Compound & Symmetry & Functional & Intensity reflection coefficient at 450 nm [%] & Intensity reflection coefficient at 550 nm [%] & Intensity reflection coefficient at 633 nm [%] & Intensity reflection coefficient at 650 nm [%] \\
\hline
YScAl intermetallic & No. 63 & r2SCAN meta-GGA & 54 & 54 & 54 & 54 \\
Er₅Mg₂₄ intermetallic & No. 217 & r2SCAN meta-GGA & 70 & 70 & 76 & 76 \\
TbRu4P12 & Im-3 & r2SCAN meta-GGA & 43 & 44 & 45 & 45 \\
Y₆Sb₃PSe₂ & No. 12 & r2SCAN+rVV10 & 35 & 31 & 31 & 31 \\
Zr₂SiP₃ & No. 115 & r2SCAN meta-GGA & 48 & 46 & 46 & 46 \\
strontium nickel germanide (Sr₃Ni₂Ge₃) & No. 63 & r2SCAN meta-GGA & 39 & 41 & 48 & 48 \\
Zr2CuAg & Pmma & r2SCAN meta-GGA & 62 & 56 & 55 & 55 \\
Ba2RhPt3Sb4 & P-4m2 & r2SCAN meta-GGA & 37 & 45 & 46 & 48 \\
Zr2RuB6 & Pbam & r2SCAN meta-GGA & 47 & 47 & 50 & 50 \\
NiAlON & No. 129 & r2SCAN meta-GGA & 31 & 37 & 32 & 30 \\
FeNi₆Pd intermetallic & No. 123 & r2SCAN meta-GGA & 67 & 70 & 69 & 68 \\
SrCa3Ni & Pmn21 & r2SCAN+rVV10 & 60 & 66 & 69 & 69 \\
zirconium nickel phosphide (Zr₂Ni₂P₃) & No. 12 & r2SCAN meta-GGA & 46 & 47 & 48 & 48 \\
CaFeAl₃ intermetallic & No. 221 & r2SCAN meta-GGA & 49 & 46 & 45 & 44 \\
Ti4C2AsSe & P-6m2 & r2SCAN meta-GGA & 38 & 42 & 49 & 50 \\
NaTa3N5 & Cmcm & r2SCAN meta-GGA & 30 & 21 & 21 & 22 \\